First-principles data

At the LDA level, NaTaO3 crystallized in a perovskite lattice ((001) film, +2% biaxial strain, Amm2, pseudocubic a ≤ b, single domain at 0 K, fixed strain) (remark: the same calculation in r2SCAN+rVV10 missed its lab check; a very soft mode makes the permittivity uncertain normal to the film; the cell is polar, so this may be a frozen ferroelectric's response; its symmetry isn't settled; the soft mode is very sensitive to the pseudopotentials) shows a lower bound on the lowest principal static permittivity of 73.0, an intermediate principal component of the diagonalized static dielectric tensor of 265 and a largest principal static dielectric constant of 560.